Calculated properties

monoclinic PbGe₃SSe₃ (Cm, #8), -2.25% uniaxial strain along [010] / vdW-DF2 / energy relative to the unstrained cell 1.896 meV/atom / uniaxial stress, positive in tension -0.924 GPa
orthorhombic Ba₂HgSbBi (Cmc2₁, #36), +1.5% biaxial strain in the (001) plane, other dimensions held / HSE / computed band gap 0.23 eV